Computed values

When VRh [Pm-3m] is calculated with rSCAN, the electronic DOS in a window of about ±0.2 eV centered on the Fermi energy is 1.161 states/eV per atom, the average Fermi velocity is 3.231 10⁵ m/s, the spin polarization ratio near the Fermi energy is 78.00 % and the largest local spin magnetic moment μ_spin is 1.579 μ_B.
We ran DFT (LDA) on PdV₂N [P6₃/mmc, hexagonal] and found that its electronic DOS in a window of about ±0.2 eV centered on the Fermi energy is 0.656 states/eV per atom.
We ran HSE03+SOC on Al₂RuW [Ama2, orthorhombic] (at the lattice parameters of WRuIr₂) (remark: doubtful) and found that its electronic DOS in a window of about ±0.2 eV centered on the Fermi energy is 0.414 states/eV per atom.
We ran GAM on CuNiRhHf [Pmmm, orthorhombic] ((001) biaxial strain, ε = +1.6%) and found that its electronic DOS in a window of about ±0.2 eV centered on the Fermi energy is 0.309 states/eV per atom, its average Fermi velocity is 2.996 10⁵ m/s and its average in-plane stress (tensile positive) is 3.472 GPa.
When HfScBa₂O₆ [Fm3̄m, cubic] is calculated with hybrid DFT (HSE06), the electronic DOS in a window of about ±0.2 eV centered on the Fermi energy is 0.524 states/eV per atom.
We ran r2SCAN+SOC on LaY [P3̄m1, trigonal] (remark: doubtful) and found that its electronic DOS in a window of about ±0.2 eV centered on the Fermi energy is 1.808 states/eV per atom and its average Fermi velocity is 2.015 10⁵ m/s.
When titanium(IV) telluride [P6₃mc, hexagonal] ((0001) biaxial strain, ε_∥ = +4.5%, ε_⊥ = 0) is calculated with DFT (LDA), the electronic DOS in a window of about ±0.2 eV centered on the Fermi energy is 0.535 states/eV per atom, the total energy per atom referenced to zero strain is 33.41 meV atom⁻¹ and the average in-plane stress (tensile positive) is 4.213 GPa.
When NiRh₂YB [P4/mmm, tetragonal] is calculated with DFT-PBEsol, the electronic DOS in a window of about ±0.2 eV centered on the Fermi energy is 0.066 states/eV per atom, the Voigt–Reuss–Hill shear modulus is 86.02 GPa, the Young's modulus (Voigt–Reuss–Hill average) is 224.4 GPa, the C11 is 361.9 GPa, the C12 is 121.0 GPa and the C13 is 107.8 GPa.
When CaPt2B2C [I4/mmm] (on the lattice of SrPt2B2C) is calculated with r2SCAN+rVV10, the electronic DOS in a window of about ±0.2 eV centered on the Fermi energy is 0.129 states/eV per atom.
When rock-salt hafnium mononitride (+2.4% [111] uniaxial strain, lateral dimensions fixed) is calculated with OFR2, the electronic DOS in a window of about ±0.2 eV centered on the Fermi energy is 0.308 states/eV per atom, the average Fermi velocity is 10.58 10⁵ m/s, the total energy per atom referenced to zero strain is 8.519 meV atom⁻¹ and the uniaxial tensile stress (negative in compression) is 10.31 GPa.
When CuPt₃Ca₂ [R3̄m, rhombohedral] is calculated with hybrid DFT (HSE06), the electronic DOS in a window of about ±0.2 eV centered on the Fermi energy is 0.421 states/eV per atom, the Voigt–Reuss–Hill shear modulus is 51.69 GPa, the Young's modulus (Voigt–Reuss–Hill average) is 135.6 GPa, the C11 is 211.0 GPa, the C12 is 92.09 GPa and the C13 is 69.85 GPa.
We ran DFT (LDA) on Ag₂IrY₃ [P3̄m1, trigonal] and found that its electronic DOS in a window of about ±0.2 eV centered on the Fermi energy is 0.660 states/eV per atom.
We ran DFT-PBEsol on ZrNb₂Mg₂ [I4/mmm, tetragonal] and found that its electronic DOS in a window of about ±0.2 eV centered on the Fermi energy is 0.897 states/eV per atom, its C11 is 161.6 GPa, its C12 is 68.74 GPa, its C13 is 48.94 GPa, its C33 is 151.8 GPa and its C44 is 38.83 GPa.
We ran AM05 on CoAuSn [I4/mmm] and found that its electronic DOS in a window of about ±0.2 eV centered on the Fermi energy is 0.829 states/eV per atom.
When L21 AlRu₂Nb (ε_[111] = +1.5%, uniaxial) is calculated with MS1, the electronic DOS in a window of about ±0.2 eV centered on the Fermi energy is 0.038 states/eV per atom, the total energy per atom referenced to zero strain is 3.285 meV atom⁻¹ and the uniaxial tensile stress (negative in compression) is 5.001 GPa.
When Hf4AuZn [Cmmm] is calculated with BLYP, the electronic DOS in a window of about ±0.2 eV centered on the Fermi energy is 0.637 states/eV per atom.